Computed values

Q: What does r2SCAN+SOC give for a neutral vacant W site (Va_W) in InPt6W [P4/mmm, no. 123] (32-atom cell)?
A: The density of states within about 0.4 eV of the Fermi level is 0.506 states/eV per atom.

Q: What does r2SCAN meta-GGA give for a neutral vacant Ni site (Va_Ni) in NiPd2Se4 [Imma, no. 74] (28-atom cell)?
A: The mean outward shift of the defect site's first shell of neighbours is 0.012 Å and the largest shift of a host atom is 0.089 Å.

Task: estimate the HSE06 hybrid DFT result for the (010) face of calcium metatantalate (CaTa2O6) [C2/m, no. 12] (3.8 Å film).
Answer: electron affinity 3.25 eV

Q: What does optB88-vdW give for substitutional Ca on the Mg site (Ca_Mg) in MgRh2 [Fd-3m, no. 227] (1 in 8) (remark: doubtful: it includes the strain energy of another functional's geometry)?
A: The substitution energy is -0.97 eV.

Q: What does r2SCAN+rVV10 give for the (11-20) face of LaNi2ScSi2 [P-3m1, no. 164] (8.2 Å film)?
A: The calculated band gap is 0.00 eV.

Q: What does DFT (PBEsol) give for Na substituting for Sr in Ba4SrCa3 [P4/mmm] (1 in 4)?
A: The density of states within about 0.4 eV of the Fermi level is 1.503 states/eV per atom.

Task: estimate the DFT (PBEsol) result for the (110) face of AgCu5 [Amm2, no. 38] (5.5 Å film).
Answer: work function 4.60 eV

Task: estimate the MS1 result for As3Ga3InSb [Pm, no. 6].
Answer: calculated gap between filled and empty levels 0.000 eV

Q: What does PBEsol+DMFT give for HfVBr6 [P-31m]?
A: The largest lasting moment of a d shell in the paramagnet is 2.936 μB and the largest instantaneous moment of a d shell is 3.060 μB.

Task: estimate the r2SCAN meta-GGA result for NiSiGe [P4/mmm].
Answer: volume 14.2 Å³ per atom

Q: What does r2SCAN meta-GGA give for substitutional Pb on the Al site (Pb_Al) (site 2 of 5) in Al7La2Mg [P-4m2, no. 115] (1 in 28)?
A: The lattice constant a is 4.417 Å, the lattice constant c is 11.36 Å, the mean distance from the doped site to its 4 nearest neighbours is 2.794 Å and the change in volume per atom is 1.550 %.

Q: What does r2SCAN meta-GGA give for substitutional P on the S site (P_S) (site 3 of 3) in ordered CdS0.6Te0.4 [Cm, no. 8] (1 in 9)?
A: The substitution energy is 2.30 eV.